First-principles data

rev-vdW-DF2 gives the band of the bend of OH bonded to two Zn (one mode per cell) at the reacting site after the step O-H* + TiCl4 → O-TiCl3* + HCl on a-InGaZnO₄ (6.9 OH/nm²) (1.2 nm² cell) (remark: such values missed their lab check in r2SCAN+rVV10; one small patch, and a learned potential made the glass; the product may have lower forms) a harmonic wavenumber of 787 cm⁻¹.
r2SCAN ΔSCF on r2SCAN+rVV10 geometries gives an N atom (in C10H26HfN3; bonded to 2 C and Hf; one of 2 alike) of the adsorbed product of the step O-Hf(NEt2)3* → O-Hf(NHEt)(NEt2)2* + CH2=CH2 (earlier: Hf(NEt2)4 binds at O-H and loses NEt2 as HNEt2) on (101)-oriented α-cristobalite SiO₂ with a single-silanol surface concentration of 4.9 × 10¹⁴ cm⁻² (coverage 0.61 per nm²) (remark: not checked against measurements; the product may have lower forms) a N 1s XPS chemical shift relative to N bonded to 2 C and Hf in gaseous TDEAH, Hf(NEt2)4 of 0.10 eV and an initial-state part of the N 1s shift (relative to N bonded to 2 C and Hf in gaseous Hf(NEt2)4) of 0.56 eV.
PBEsol on HSE06 geometries predicts that As on N's site next to Fe on Ga's site in wurtzite GaN [P63mc] (charge +2, spin 5/2, about Cs symmetry, nucleus: Ga with 4 N at 1.93 to 1.96 Å, 3.29 Å from the atom with the most spin, mean of 2 alike) (remark: a state with opposed spins is lower; not HSE06's ground state; not a gapped ground state in this method) has an e²qQ/h for ⁶⁹Ga of -7.57 MHz and a N↑ − N↓ in the atom's Voronoi cell of 0.013 electrons.
DFT-PBEsol predicts that the band of the antisymmetric C-H stretch of CH3 bonded to C (2 modes per cell) at the reacting site after the step O-H* + Ru(EtCp)(dmpd) → O-Ru(EtCp)* + Hdmpd (dmpd = 2,4-dimethylpentadienyl) on hydroxylated (-111)-oriented monoclinic HfO₂ surface with 2.3 × 10¹⁴ terminal and 2.3 × 10¹⁴ bridging OH per cm² (1.3 nm² cell) (remark: the product may have lower forms) has a mean length of the bonds involved in the stretch of 1.103 angstrom.
DFT-HSE06 predicts that Ca on Y's site next to Zr on Y's site in cubic Y2O3 [Ia-3] (charge +1, spin 1/2, on the Y site with 6 O at a mean 2.28 Å and the Y site with 6 O at a mean 2.28 Å, about C1 symmetry, nucleus: Zr with 6 O at 2.07 to 2.22 Å, part of the defect, 5.59 Å from the atom with the most spin) has a ⁹¹Zr nuclear quadrupole coupling constant (NQCC) of 26.3 MHz, a quadrupole asymmetry parameter of 0.51 and a N↑ − N↓ in the atom's Voronoi cell of 0.000 electrons.
ωB97M-V/SMD//B3LYP-D4 predicts that Si–Si scission by aqueous NH₄⁺/HF₂⁻ in SiH₂(OH)-SiH₃ (Si cluster model) (3 further explicit waters, etchant at 1 mol/L, its parts already together, associative path) (remark: this method missed its lab check; rough, as its top isn't a saddle) has a gas-phase electronic term ΔE‡_gas of the Gibbs energy of activation at 25 °C of 45.7 kJ/mol, a ΔΔG‡_solv (continuum model, 25 °C) of -21.1 kJ/mol, a ΔZPVE term in ΔG‡ (25 °C) of 1.4 kJ/mol, a thermal enthalpy part of the Gibbs energy barrier at 25 °C of 1.8 kJ/mol and an activation entropy term −TΔS‡ at 25 °C of 44.9 kJ/mol.
harmonic transition-state theory on rev-vdW-DF2 gives the reaction cyclo[C(CH3)CH2CH2CHCH]* → MeCpH* + H* on Hf/N-terminated HfN(100) (MeCpH: 1-methylcyclopentadiene) (remark: this method missed its lab check on barriers) a log10 of the forward rate coefficient in s⁻¹ at 200 °C of 2.3, a log10 of the forward rate coefficient in s⁻¹ at 300 °C of 4.3, a log10 of the forward rate coefficient in s⁻¹ at 400 °C of 5.7 and a log10 of the reverse rate coefficient in s⁻¹ per surface site at 300 °C, for unit coverages of the reacting species of 3.5.
HSE06 on r2SCAN geometries predicts that an O atom (bonded to 1 In, 1 Ga and 1 Zn; to 1 In, 2 Ga and 1 Zn without the defect; 2.60 Å from the defect) at an O vacancy holding two H (charge +2; as one H on metal and a hydroxyl; the missing O was bonded to 1 Ga and 3 Zn; nearest metals Ga at 1.6 Å, Zn at 2.1 Å, Zn at 2.1 Å, Zn at 2.6 Å and In at 3.4 Å) in amorphous oxide with a metal composition of In:Ga:Zn = 1:3:6 (remark: such values missed their lab check; a learned potential made the glass) has a C_Q (e²qQ/h) of ¹⁷O of 2.91 MHz.
DFT-r2SCAN gives a •N≡Ga2Al center near the Si₃N₄ interface with polar Al₀.₂₅Ga₀.₇₅N surfaces (0.9 Å into the Al0.25Ga0.75N from interface 2, the N face, (000-1), of Al0.25Ga0.75N against Si3N4, total charge 0, reaction: N-H + H′2 → N-H′ + HH′) (remark: one path at one site in one model; only H's modes are counted; not checked against measurements) a change in forward barrier height due to zero-point energy, for hydrogen of -0.083 eV, a forward-barrier shift from zero-point motion with deuterium of -0.059 eV, a zero-point shift of the backward barrier, protium of -0.084 eV, a ZPVE correction to the reverse reaction barrier with D of -0.059 eV, a zero-point energy of the products minus that of the reactants, with hydrogen of 0.001 eV and a zero-point energy contribution to ΔE of reaction, with deuterium of 0.001 eV.
r2SCAN+rVV10//rev-vdW-DF2 predicts that Mo(PhEt)2 adsorbed on Mo(110) precovered with 9.1 CO per nm² (1.75 nm² cell, PhEt: ethylbenzene) (remark: the same calculation in rev-vdW-DF2 missed its lab check on clean surfaces; includes a transfer of charge that depends on the cell, and is probably overstated) has an adsorbate binding energy (negative = attractive) of -2.38 eV.
DFT-r2SCAN gives diffusion of interstitial B in Si₂Zr [Cmcm, #63] (at rest B takes a site of Si and pushes that atom out, at the highest saddle for diffusion in three dimensions, B next to 3 Si and 3 Zr) a Bader charge on B of -1.88 e and a volume of the B atom's Bader basin of 12.3 Å3.
optB88-vdW//rev-vdW-DF2 gives SiIN(C(CH₃)(NCH₃))(CH₃)* on NiSi(010), Ni/Si termination, axis setting b < a < c (remark: the same calculation in rev-vdW-DF2 missed its lab check) a formation energy, gas references CH₄, NH₃, SiH₄, HI and H₂ of 0.74 eV.
DFT-r2SCAN gives Cl migration by the interstitial mechanism in Mo2C [Pbcn] (remark: not checked against measurements; the lowest interstitial has a host atom off its site, which may take a high barrier to reach; in the undisturbed crystal it would dissolve less, bind to vacancies more strongly and perhaps move faster; the small cell strains the saddle, raising its energy; reaching this path from the most stable site may cost more) an activation energy for migration along [001] neglecting zero-point energy of 0.64 eV and a zero-point-corrected activation energy for migration in the [001] direction of 0.62 eV.
LDA on r2SCAN+rVV10 geometries predicts that a shorted capacitor of polar (Pca21) ZrO2 (001) between N-ended ZrN(111) electrodes (8 cation planes thick, rock-salt ZrN strained to fit the film, single domain, polarization counted from cubic fluorite) (remark: the same calculation in r2SCAN+rVV10 missed its lab check; the electrode is strained by up to 6.2%; an electrode reconstructed; an interface reacted; includes any change in the interface's bonding) has an electron barrier change ΔΦn upon polarization switching (away from the electrode minus toward it) of 0.59 eV.
RPBE gives Bi/Nb(110), single adatom at a close-packed step (remark: the slab's magnetism may be an artefact) an adsorption energy difference between the foot of the step and the terrace (step minus terrace, negative if the step is favored) of -0.701 eV.
G0W0@ωB97X-D3(BJ)//ωB97X-D3(BJ) predicts that gaseous OsBr3 (name: osmium tribromide) (remark: not checked against measurements) has an electron binding energy of occupied level 19, numbered downward from the highest with degenerate levels taken together of 14.3 eV, an electron binding energy of occupied level 20, numbered downward from the highest with degenerate levels taken together of 24.2 eV and an electron binding energy of occupied level 21, numbered downward from the highest with degenerate levels taken together of 24.7 eV.
r2SCAN on HSE06 geometries predicts that a Si–Al defect pair (Si_{Ge}–Al_{Ge}) in hexagonal GeO₂ (charge +1, spin 1, about C1 symmetry, nucleus: O with 1 Al at 1.68 Å and 1 Ge at 1.73 Å, 2.95 Å from the atom with the most spin) has an eQV_zz/h at the ¹⁷O nucleus of -4.62 MHz and a N↑ − N↓ in the atom's Voronoi cell of 0.158 electrons.
G0W0@ωB97X-D3(BJ)//ωB97X-D3(BJ) gives gaseous NMe2Pr (name: N,N-dimethylpropylamine) an electron binding energy of occupied level 7, numbered downward from the highest with degenerate levels taken together of 14.5 eV, an electron binding energy of occupied level 8, numbered downward from the highest with degenerate levels taken together of 14.9 eV, an electron binding energy of occupied level 9, numbered downward from the highest with degenerate levels taken together of 15.6 eV, an electron binding energy of occupied level 10, numbered downward from the highest with degenerate levels taken together of 16.3 eV and an electron binding energy of occupied level 11, numbered downward from the highest with degenerate levels taken together of 18.8 eV.
r2SCAN+rVV10 predicts that tetragonal (P42/nmc) ZrO2 with Sc on 6.25% of the cation sites and H on 3.12% of the anion sites (stress-free, one quasi-random Zr30Sc2O62H2 cell) has an average Bader charge of Sc of 2.11 e, an average Bader charge of Zr of 2.69 e, an average Bader charge of O of -1.35 e and an average Bader charge of H of -0.63 e.
DFT-PBEsol predicts that intergranular diffusion of Si in fcc Ir along the (321)[-111] symmetric tilt CSL boundary (Σ7) (remark: the same calculation in r2SCAN missed its lab check) has a solute segregation energy from the preferred site in bulk iridium (negative for binding) of -0.96 eV.
PBE0-D3(BJ)/SMD//B3LYP-D4 predicts that the aqueous oxidation of the Si-H bond in Si(OH)₃-H by H₂O₂ with HCl (3 further explicit waters, etchant at 1 mol/L, its parts already together, multistep oxidation) (remark: this method missed its lab check; the change with temperature is unreliable) has a common logarithm of the transition-state theory (TST) rate per bond per second with 1 molar pre-associated etchant at 80 °C of -2.9.
DD-PBE0 on HSE06 geometries predicts that a Si–S defect pair (Si_{Ge}–S_{Ge}) in diamond-cubic Ge [Fd-3m, #227] (at the measured lattice, charge +1, spin 1/2, about Cs symmetry, nucleus: Ge with 3 Ge at 2.42 Å, with the most spin) (remark: the isotropic part lacks core polarization) has a ⁷³Ge isotropic HF parameter a of -124 MHz and a b(⁷³Ge) (hyperfine tensor with A∥ = a + 2b) of -20.3 MHz.
r2SCAN+rVV10 gives the reaction O-InMe2* + OH → O-InMe(OH)* + Me (ligand's substitution by a radical; following O-H* + InMe3 → O-InMe2* + CH4; the grafted In is bonded to one O and one OH of the surface) on hydroxylated bixbyite In2O3(111), with 3.4 bridging OH per nm² (1.78 nm² cell) (remark: not checked against measurements) a best-site reaction energy including product desorption, from separated reactants to separated products (best of the sites found) of -1.57 eV and a ΔE_rxn from the separated reactants to the adsorbed products, prior to desorption of -1.54 eV.
r2SCAN+rVV10 predicts that a short-circuited W(110)/ZrO₂(001)/W(110) capacitor with a polar Pca2_1 film (8 cation planes thick, bcc W strained to fit the film, abrupt single-domain model, polarization counted from cubic fluorite, with 1 O added for each outermost cation at its top interface, polarized away from the top interface) (remark: not checked against measurements) has a polarization along the film normal for the mid-film structure at zero electric field, with respect to cubic fluorite of 53.7 μC cm⁻², a dielectric displacement at the film centre of 53.8 μC cm⁻², an out-of-plane strain at the film center relative to bulk with the same in-plane lattice parameters of -0.1 % and a mean bulk cation–anion polar displacement along the out-of-plane direction of 0.29 angstrom.